DFT results

Compound	Case	Theory	Length of its H-Ge bond to the surface (before the kick) [Å]	Bader charge of the kicked H (before the kick) [e]
Si₀.₅Ge₀.₅(100) with OH on each dimer's Si and H on its Ge, alternating sides along the row	recoil ejection of H from the surface, primary knock-on atom H, 0.64 Å deeper than the outermost atom, 1 H–Ge bond to the slab, directed along the normal toward vacuum, 1.22 nm² cell, 0 K	r2SCAN	1.55	-0.28